* orthorhombic TlBiCl4 in Cmmm, #65: PBEsol mass per unit volume 4.472 g/cc, average nearest-neighbour interatomic distance 2.760 angstrom, cell length a 9.823 angstrom, b-axis lattice constant 10.11 angstrom, cell length c 4.154 angstrom, average Cl-site bond length (3 nearest neighbors) 2.924 angstrom